Computed values

calcite-type VBO3 (space group R-3c), -0.5% biaxial strain in the (0001) plane | PBEsol | calculated bandgap 0.00 eV
Ir<sub>2</sub>PtCoSi<sub>4</sub> (space group No. 6) | PBE | calculated bandgap 0.00 eV
SiGe3C4 (space group P-43m) | HSE06@PBE | calculated bandgap 2.52 eV
AgBaGaF<sub>6</sub> (space group No. 149) | r2SCAN+D3(BJ) | calculated bandgap 3.13 eV
ordered Ga<sub>0.5</sub>Al<sub>0.5</sub>N (space group No. 123) | LDA | calculated bandgap 0.94 eV
InAlAsSb (space group Pm) | r²SCAN | calculated bandgap 0.44 eV
AlB<sub>4</sub>N<sub>5</sub> (space group No. 160), +2% (10-10) biaxial strain, out-of-plane dimension fixed | GFN1-xTB (tight binding) | calculated bandgap 0.69 eV
Au<sub>3</sub>InSn<sub>4</sub> (space group No. 164), -2.25% (11-20) biaxial strain, out-of-plane dimension fixed | PBEsol | calculated bandgap 0.00 eV
Li<sub>2</sub>AgP (space group No. 194) | PBE | calculated bandgap 0.00 eV
PtSTe (space group No. 187) | PBE+D3(BJ) | calculated bandgap 0.00 eV
Sc<sub>2</sub>Al<sub>3</sub>B<sub>3</sub>N<sub>8</sub> (space group No. 6), under an applied pressure of 4 GPa | HSE06 | calculated bandgap 3.47 eV
Bi<sub>6</sub>TeSe<sub>5</sub> (space group No. 156) | B3LYP | calculated bandgap 0.47 eV
HfSn3O8 (space group C2/m), on the lattice of HfTi3O8 | PBE | calculated bandgap 3.12 eV
rutile titanium(IV) oxide, -1.5% equibiaxial strain in (110) | vdW-DF2 | calculated bandgap 1.70 eV [experimental value: unstrained TiO2 (rutile, P42/mnm): band gap 3.1 eV (nominal reported gap)]
WReO<sub>6</sub> (space group No. 123), under an applied pressure of 6 GPa | PBE | calculated bandgap 0.00 eV
TiNb2TaO8 (space group Pm), -0.8% biaxial strain in the (010) plane | r²SCAN | calculated bandgap 0.00 eV